Computed values

* capacitor at V = 0 (film: wurtzite Al<sub>0.67</sub>Sc<sub>0.33</sub>N (0001), both electrodes: TiN (111) with Ti termination), film 8 cation planes thick, ordered alloy, zigzag chains of the rarer cation, NaCl-structure TiN coherently strained to the film, abrupt single-domain model, Nb-substituted first metal plane of the top electrode, P away from the top interface: PBEsol on r2SCAN+rVV10 geometries (remark: not checked against measurements; the electrode is strained by up to 5.6%) shift of the top interface's electron barrier from the unmodified interface's -0.02 eV
* a shorted capacitor of polar (Pca21) Hf0.5Zr0.5O2 (001) between Ti-ended TiN(111) electrodes, 8 cation planes thick, ordered alloy, rock-salt TiN strained to fit the film, abrupt single-domain model, polarization counted from cubic fluorite, with Mo in place of the metal of the electrode's first plane at its top interface, polarized toward the top interface: LDA on r2SCAN+rVV10 geometries (remark: not checked against measurements; the reference film became distorted at an interface) shift of the top interface's electron barrier from the unmodified interface's 1.35 eV
* orthorhombic (Pca2_1) Hf<sub>0.5</sub>Zr<sub>0.5</sub>O<sub>2</sub>(111) ferroelectric capacitor with Ru(0001) electrodes at zero bias, 6 cation layers thick, ordered cation sublattice, hcp Ru matched to the film's in-plane cell, single-domain model with abrupt interfaces, polarization taken relative to cubic fluorite, Pt-substituted first electrode plane at the top interface, polarization pointing toward that interface: TASK on r2SCAN+rVV10 geometries (remark: not checked against measurements) shift of the top interface's electron barrier from the unmodified interface's 0.09 eV
* a shorted capacitor of polar (Pca21) Hf0.5Zr0.5O2 (001) between Mo(110) electrodes, 8 cation planes thick, ordered alloy, bcc Mo strained to fit the film, abrupt single-domain model, polarization counted from cubic fluorite, with Ta in place of the metal of the electrode's first plane at its top interface, polarized away from the top interface: LDA on r2SCAN+rVV10 geometries (remark: not checked against measurements) shift of the top interface's electron barrier from the unmodified interface's -0.23 eV